Simulation summary

HSE06 hybrid DFT predicts that Na5HF4 (space group C2/m) has a calculated band gap of 5.8 eV.
HSE06 hybrid DFT predicts that rhombohedral barium lead zirconium oxide BaPbZr2O6 (space group #146) has a volume of 17 Å³ per atom.
DFT (PBEsol) predicts that triclinic lithium copper oxide Li5CuO4 (100) (space group #2) (6.6 Å film) has an electron affinity of 3.0 eV.
AM05 gives orthorhombic tin silicide Sn3Si2 (space group #44) a density of states within about 0.4 eV of the Fermi level of 0.094 states/eV per atom.
r2SCAN meta-GGA predicts that B substituting for Si in K3SiTe3 (space group C2/m) (1 in 4) has a net spin moment of the cell of 1 μB and a largest spin moment on one atom of 0.176 μB.
HSE06 hybrid DFT predicts that a silicon atom occupying an arsenic lattice site (Si_As) (site 1 of 2) in trigonal Al3PAsSb (space group #156) (1 in 8) (remark: doubtful) has a calculated widest gap near the Fermi level of 1.040 eV.
PET-MAD-S 1.6 (machine-learned potential) gives Ru substituting for In in InTe (space group Fm-3m) (1 in 16) a substitution energy of 1.2 eV.
r2SCAN+SOC gives a strontium atom occupying a barium lattice site (Sr_Ba) in monoclinic intermetallic BaIrCu (space group #12) (1 in 12) a density of states within about 0.4 eV of the Fermi level of 0.453 states/eV per atom.
optB86b-vdW predicts that Hg substituting for In in zinc-blende InAs (space group F-43m) (1 in 16) (remark: doubtful: it includes the strain energy of another functional's geometry) has a substitution energy of 1.1 eV.
r2SCAN meta-GGA gives orthorhombic zirconium nitride Zr4N (110) (space group #64) (8.4 Å film) a surface energy of 2.3 J/m².
DFT-LDA predicts that the (010) surface of Pb5CdS6 (space group C2/m) (12.3 Å film) has an ionization energy of 4.8 eV.
DFT (PBEsol) gives monoclinic BaAgSbSe3 (space group #11) a volume of 27 Å³ per atom.